{"compound": "ScBi2S4Cl", "space_group": "No. 12", "system": "(010) slab, 7.8 Å film", "method": "GGA-PBEsol", "EA [eV]": 4.5}
{"compound": "KCuTe", "space_group": "No. 187", "system": "(11-20) slab, 19.7 Å film", "method": "HISS", "EA [eV]": 2.3}
{"compound": "NaBi2NbO6", "space_group": "P21/c", "system": "(010) surface, 12.1 Å film", "method": "GGA-PBEsol", "EA [eV]": 3.3}
{"compound": "Rb2MgHF3", "system": "(100) film, about 10 Å thick ({100} on the underlying tetragonal axes), with Tl for the outermost Rb", "method": "SOGGA", "EA [eV]": 2.7}
{"compound": "W2SeTe3", "space_group": "No. 8", "system": "2D slab, 1 layer", "method": "r²SCAN+SOC", "remark": "doubtful", "EA [eV]": 3.5}
{"compound": "Zr3S2Se3Te", "space_group": "Cm", "system": "sheet, 1 layer", "method": "r²SCAN+D3(BJ)", "EA [eV]": 5.1}
{"compound": "Mg2TaN3", "system": "(100)-oriented slab, about 10 Å thick ({11-20} on the underlying hexagonal axes)", "method": "HSE06", "EA [eV]": 1.7}
{"compound": "HfTiSe4", "system": "2D slab", "method": "mTASK", "EA [eV]": 5.0}
{"compound": "tin disulfide", "space_group": "No. 166", "system": "2D slab, 2 layers", "measured": "SnS2 (P-3m1): electron affinity 4.16 eV (single crystal, 300 K, slight surface contamination, possible band bending, XPS and IPES)", "method": "r²SCAN+D3(BJ)", "EA [eV]": 5.2}
{"compound": "KTlCl2", "space_group": "Fm-3m", "system": "(110) surface, 5.3 Å film", "method": "r²SCAN", "EA [eV]": 1.4}
{"compound": "copper niobate", "space_group": "No. 2", "system": "(100) slab, 14.6 Å film", "method": "r²SCAN+D3(BJ)", "remark": "not the ground state", "EA [eV]": 5.2}
{"compound": "MgB2C2", "space_group": "Pnnm", "system": "(001) surface, 6.9 Å film", "method": "HSE06", "EA [eV]": 3.4}